{"formula": "bare Ru(0001) versus α-cristobalite SiO2(101) with 4.9 single silanols per nm²", "case": "initial uptake of tricarbonyl(trimethylenemethane)ruthenium with no inhibitor, precursor at 10 Pa", "xc": "transition-state theory on optB88-vdW//r2SCAN+rVV10 (no better than guessing on published processes)", "remark": "r2SCAN+rVV10 missed its lab check on sticking probabilities; first steps on ideal surfaces, not a film's selectivity; the limits are for a further step that takes 1 s or no time; this approach missed its lab check on selectivity; uptake on Ru(0001) may be too high; uptake on hydroxylated cristobalite may be too low", "lower limit of log10 of the uptake rate on Ru(0001) over that on hydroxylated cristobalite (250 °C)": 9.2, "lower limit of log10 of the uptake rate on Ru(0001) over that on hydroxylated cristobalite (350 °C)": 8.5, "upper limit of log10 of the uptake rate on Ru(0001) over that on hydroxylated cristobalite (250 °C)": 11.1, "upper limit of log10 of the uptake rate on Ru(0001) over that on hydroxylated cristobalite (350 °C)": 11.9}
{"formula": "native cobalt oxide, modelled as wurtzite CoO(0001) with 5.7 bridging OH/nm²", "case": "bis(ethylcyclopentadienyl)ruthenium adsorbed on a full inhibitor layer of (dimethylamino)trimethylsilane (bound by SiMe3(NMe2) + H* → SiC3H9* + C2H7N; 2.8 per nm²), less one molecule per cell,, simulation cell cross-section 1.40 nm²", "xc": "transition-state theory on rev-vdW-DF2//r2SCAN+rVV10", "remark": "not checked against measurements; this method nearly closes the oxide's gap; with estimated vibrations", "Arrhenius parameter E_a of molecular desorption at 250 °C [eV]": 0.72, "log10 of the molecular desorption rate constant in s⁻¹ at 150 °C": 9.6, "log10 of the molecular desorption rate constant in s⁻¹ at 250 °C": 11.3, "log10 of the molecular desorption rate constant in s⁻¹ at 350 °C": 12.4}
{"formula": "methylated amorphous SiO2 (a model of SiOCH), with 2.8 Si-CH3 and 1.4 OH per nm²", "case": "reaction O-H* + AlHMe2 → O-AlMe2* + H2 (AlHMe2 = hydridodimethylaluminium) at a full inhibitor layer of (dimethylamino)trimethylsilane (bound by SiMe3(NMe2) + H* → SiC3H9* + C2H7N; 0.7 per nm²), 1.45 nm² cell", "xc": "r2SCAN+rVV10", "remark": "one patch of a glass that a learned potential made; the slab may have a lower form", "Bader net atomic charge of the reacting O at the saddle point [e]": -1.54, "Bader net atomic charge of the reacting Al at the saddle point [e]": 2.40}
{"formula": "4H-SiC(0001), with one OH on each top Si atom", "case": "tetrakis(tert-butoxo)hafnium adsorbed, 1.80 nm² cell", "xc": "transition-state theory on optB88-vdW//r2SCAN+rVV10", "remark": "not checked against measurements; on the hexagonally stacked one of this polytype's two terraces", "Arrhenius parameter E_a of molecular desorption at 250 °C [eV]": 1.00, "log10 of the molecular desorption rate constant in s⁻¹ at 150 °C": 7.4, "log10 of the molecular desorption rate constant in s⁻¹ at 250 °C": 9.7, "log10 of the molecular desorption rate constant in s⁻¹ at 350 °C": 11.3, "log10 of the molecular desorption rate constant in s⁻¹ at 450 °C": 12.3}
{"formula": "bare W(110) slab", "case": "reaction C4H7O* + H2O → C4H8O + OH* at a full inhibitor layer of butanoic acid (bound by nPrCOOH → C4H7O* + O* + ½ H2; 4.0 per nm²), 1.48 nm² supercell, gas pressure 10 Pa", "xc": "transition-state theory on optB88-vdW//r2SCAN+rVV10", "remark": "r2SCAN+rVV10 missed its lab check on layers' densities and losses; the loss may only thin the layer", "log10 of the net turnover frequency in s⁻¹ at 150 °C, neglecting competing reactions": -3.6, "log10 of the net turnover frequency in s⁻¹ at 250 °C, neglecting competing reactions": -1.8, "log10 of the net turnover frequency in s⁻¹ at 350 °C, neglecting competing reactions": -0.7, "log10 of the net turnover frequency in s⁻¹ at 450 °C, neglecting competing reactions": -0.1}
{"formula": "Co(0001), with a full layer of H in fcc hollows", "case": "reaction MoO2Cl2 → MoO2Cl* + Cl*, 0.84 nm² cell, gas at 10 Pa", "xc": "transition-state theory on r2SCAN+rVV10", "remark": "this method missed its lab check on sticking probabilities; an unconfirmed saddle; another reaction may be faster; the product can fall back, so it assumes a further step that takes 1 s; with estimated vibrations", "log10 of the net turnover frequency in s⁻¹ at 150 °C, neglecting competing reactions": -22.3, "log10 of the net turnover frequency in s⁻¹ at 250 °C, neglecting competing reactions": -20.4, "log10 of the net turnover frequency in s⁻¹ at 350 °C, neglecting competing reactions": -19.1, "log10 of the net turnover frequency in s⁻¹ at 450 °C, neglecting competing reactions": -18.1}
{"formula": "bare Cu(111) slab", "case": "tris(acetylacetonato)rhodium adsorbed, simulation cell cross-section 1.48 nm²", "xc": "r2SCAN+rVV10", "remark": "a lower, reacted state exists", "molecular adsorption energy (negative if bound) [eV]": -0.95}
{"formula": "monoclinic HfO2(-111) hydroxylated to 2.3 OH/nm² at terminal sites and 2.3 OH/nm² at bridging sites", "case": "MoO2Cl2 adsorbed on a full inhibitor layer of (dimethylamino)trimethylsilane (bound by SiMe3(NMe2) + H* → SiC3H9* + C2H7N; 3.1 per nm²), simulation cell cross-section 1.31 nm²", "xc": "r2SCAN+rVV10", "remark": "not checked against measurements", "molecular adsorption energy (negative if bound) [eV]": -0.39}
{"formula": "amorphous Al2O3 with 7.2 OH per nm²", "case": "reaction O-H* + MoO2Cl2 → O-MoO2Cl* + HCl at a full inhibitor layer of trimethoxy(phenyl)silane (bound by SiPh(OMe)3 + H* → SiC8H11O2* + CH4O; 1.8 per nm²), less one molecule per cell,, 1.11 nm² cell", "xc": "optB88-vdW//r2SCAN+rVV10", "remark": "not checked against measurements; one patch of a glass that a learned potential made; the slab has a lower form", "ΔE_rxn (separated reactants → adsorbed products) [eV]": -1.14, "overall reaction energy, separated reactants to separated products [eV]": -0.81}
{"formula": "Cu2O(100) with 5.6 bridging OH per nm² (a model of copper's native oxide), carrying the product of O-H* + MoO2(acac)2 → O-MoO2(acac)* + Hacac", "case": "H2 adsorbed, simulation cell cross-section 1.43 nm²", "xc": "r2SCAN+rVV10", "remark": "not checked against measurements; the precursor's own reaction is doubtful", "molecular adsorption energy (negative if bound) [eV]": -0.12}
{"formula": "NH/TiN(111) (1 ML, adsorbed at the next-layer N sites)", "case": "reaction Ru(dmbd)(CO)3 → Ru(dmbd)(CO)2* + CO (Ru(dmbd)(CO)3 = tricarbonyl(2,3-dimethylbutadiene)ruthenium), 0.93 nm² supercell, gas pressure 10 Pa", "xc": "transition-state theory on optB88-vdW//r2SCAN+rVV10", "remark": "r2SCAN+rVV10 missed its lab check on sticking probabilities; a product has no bond to the surface, and might desorb; the saddle may be that of another motion", "log10 of the reverse rate constant in s⁻¹ at 250 °C": 9.8}
{"formula": "hydroxylated monoclinic ZrO2(-111), with 4.5 bridging OH per nm², carrying the product of Ru(C6H6)(chd) → Ru(C6H6)* + chd", "case": "reaction Ru(C6H6)* + H2 → Ru(H2)* + C6H6 (with the co-reactant's H-H bond parted), simulation cell cross-section 1.33 nm²", "xc": "ωB97M-V//r2SCAN+rVV10", "remark": "not checked against measurements", "overall reaction energy, separated reactants to separated products [eV]": 1.35}
{"formula": "bare Ru(0001) slab", "case": "reaction Ru(acac)2(CO)2 → Ru(acac)2(CO)* + CO* (Ru(acac)2(CO)2 = bis(acetylacetonato)dicarbonylruthenium) at a full inhibitor layer of acetylacetone (enol) (bound by Hacac → C5H7O2* + ½ H2; 2.5 per nm²), less one molecule per cell,, simulation cell cross-section 1.57 nm²", "xc": "optB88-vdW//r2SCAN+rVV10", "remark": "not checked against measurements", "transition-state energy relative to the separated reactants [eV]": -1.02, "activation energy from the adsorbed state [eV]": 0.42, "ΔE_TS, inhibited minus uninhibited surface, each at its best site [eV]": 1.85, "ΔE_rxn (separated reactants → adsorbed products) [eV]": -1.17}
{"formula": "β-Si3N4(0001) with 6.0 OH/nm² and 6.0 NH/nm²", "case": "bis(ethylbenzene)molybdenum adsorbed, simulation cell cross-section 1.50 nm²", "xc": "transition-state theory on ωB97M-V//r2SCAN+rVV10", "remark": "not checked against measurements; the slab has a lower form", "Arrhenius parameter E_a of molecular desorption at 250 °C [eV]": 0.91, "log10 of the molecular desorption rate constant in s⁻¹ at 150 °C": 7.3, "log10 of the molecular desorption rate constant in s⁻¹ at 250 °C": 9.4, "log10 of the molecular desorption rate constant in s⁻¹ at 350 °C": 10.8, "log10 of the molecular desorption rate constant in s⁻¹ at 450 °C": 11.8}
{"formula": "hydroxylated rutile SnO2(110), with 4.7 terminal OH and 4.7 bridging OH per nm²", "case": "reaction O-H* + RuCp2 → O-Ru(C5H5)* + CpH (RuCp2 = bis(cyclopentadienyl)ruthenium), simulation cell cross-section 1.29 nm²", "xc": "HSE06-D3(BJ)//r2SCAN+rVV10", "remark": "not checked against measurements; other bonds change too; sensitive to the slab's thickness", "ΔE_rxn (separated reactants → adsorbed products) [eV]": 0.72, "overall reaction energy, separated reactants to separated products [eV]": 1.92, "desorption energy of the gaseous by-product [eV]": 1.21}
{"formula": "NiSi(010) (bare, space group Pnma, shortest axis b)", "case": "reaction [C4H9S]* + Hf(NMe2)4 → NMe2* + [C4H9S]Hf(NMe2)3 (Hf(NMe2)4 = tetrakis(dimethylamido)hafnium) at a full inhibitor layer of butanethiol (bound by BuSH → C4H9S* + H*; 4.4 per nm²), 1.13 nm² supercell, gas pressure 10 Pa", "xc": "transition-state theory on optB88-vdW//r2SCAN+rVV10", "remark": "not checked against measurements; crowded by its periodic images; from a constrained structure, not a true saddle; the final products' energy is unknown; the slab has a lower form; with estimated vibrations", "log10 of the net turnover frequency in s⁻¹ at 150 °C, neglecting competing reactions": -47.8, "log10 of the net turnover frequency in s⁻¹ at 250 °C, neglecting competing reactions": -40.0, "log10 of the net turnover frequency in s⁻¹ at 350 °C, neglecting competing reactions": -34.7}